Computed values

Sr4GeSI2 in P2/m
functional: HSE06
formation enthalpy: -1.54 eV/atom

ScAgS2 in P-3m1
functional: PBEsol
bulk modulus: 85 GPa

Na3Ag3As2 in R-3m
functional: HSE06
formation enthalpy: -0.33 eV/atom

VSnO4 in Cmmm
functional: HSE06
largest atomic spin magnetic moment: 0.876 μB

omega-titanium, +2.4% axial strain along [1-100] at fixed cross-section
functional: vdW-DF-cx
Fermi velocity averaged over the Fermi surface: 2.037 10⁵ m/s

lanthanum ditelluride in C2/m, +1.5% axial strain along [100] at fixed cross-section
functional: WC
computed smallest direct gap: 0.961 eV

Zn4As2IBr in I-4
functional: r2SCAN
hole effective mass m_h* harmonically averaged over directions: 0.621 m₀
maximum phonon frequency at Γ (simulation cell): 296.5 cm^-1
mixing energy relative to Zn2AsBr and Zn2AsI in the I-42d structure: 4.898 meV per atom

MgCd2HgSSe3 in Pm
functional: HSE06
average volume per atom: 27.5 Å³ per atom